At the r2SCAN level, the (0001) facet of CaIrO3 (calcium iridium oxide) (#148) (thickness t = 9.7 Å) shows a surface energy of 0.66 J/m2.
At the LDA level, a neutral Ge-on-Co antisite in La5Co2Ge (Fmmm) (32-atom cell) shows a density of states within about 0.4 eV of the Fermi level of 0.948 states/eV per atom.
According to LDA, WC-type MoN (P-6m2) has a density of states within about 0.4 eV of the Fermi level of 0.552 states/eV per atom.
At the PBEsol+U level, Cr substituting for V in TiVO4 (Pca21) (25% Cr) shows a net spin moment of the cell of 5 μB and a largest spin moment on one atom of 2.944 μB.
At the r2SCAN level, the (010) facet of InGaAsSb (#8) (thickness t = 6.5 Å) shows a surface energy of 0.53 J/m2.
According to PBEsol, Si on the N site (site 2 of 5) in In3Ga2N5 (indium gallium nitride) (#8) (1 in every 15 substituted) (remark: doubtful: the moment doesn't fit the electron count, so bands are partly filled on this k-mesh) has a net spin moment of the cell of 0.689 μB and a largest spin moment on one atom of 0.119 μB.
At the HSE06 level, the (100) facet of Mg2HgZnSe4 (magnesium mercury zinc selenide) (#121) (thickness t = 8.9 Å) shows an electron affinity of 4.15 eV.
At the PBEsol level, the (100) facet of PdAuAg4 intermetallic (#12) (thickness t = 12.8 Å) shows a surface energy of 1.22 J/m2.